First-principles data

Compound & Space group & Method & Mixing enthalpy with respect to C2/c CsSbO2 and C2/c KSbO2 [meV/atom] \\
\hline
KCsSb2O4 & C2, #5 & B3PW91 & 9.638 \\